Simulation summary

Task: estimate the r²SCAN+rVV10 result for a free-standing (011) film of 8 cation layers cut from polar orthorhombic (Pca21) Hf0.5Zr0.5O2 (polar axis c, Hf and Zr in alternate planes, with 3 H2O taken up on each face and 1 × (H⁺ taken off on the positive face and H⁺ added on the negative face) per 37 Å² cell) (remark: the same calculation in HSE06 missed its lab check; some molecules are loosely bound and turn easily; sensitive to the arrangement of H; the k-mesh can miss a band edge).
Answer: E_vac − E_VBM(bulk) at the negative polar surface 6.69 eV